* monoclinic Ir5Ta in #12: SOGGA energy of formation -0.4 eV per atom
* cubic SrGeCl6 in #225: HSE06 energy of formation -1.4 eV per atom
* La4RuAu3 in Pmm2: TM (remark: doubtful: it includes the strain energy of another functional's geometry) energy of formation -0.5 eV per atom
* Al2F3 in C2/m: r2SCAN-L (remark: doubtful: it includes the strain energy of another functional's geometry) energy of formation -2.6 eV per atom
* Ni2Cu2Al3 in I4mm: PET-OMat-S (machine-learned potential) energy of formation -0.4 eV per atom
* IrRuO3 in Pm-3m: PBEsol (remark: doubtful) energy of formation 0.4 eV per atom
* C8H7PO2 in P21: LDA (remark: doubtful: it includes the strain energy of another functional's geometry) energy of formation -0.1 eV per atom
* triclinic C12H12Cl4N2Pt in #2: PBEsol (remark: doubtful: it includes the strain energy of another functional's geometry) energy of formation -0.2 eV per atom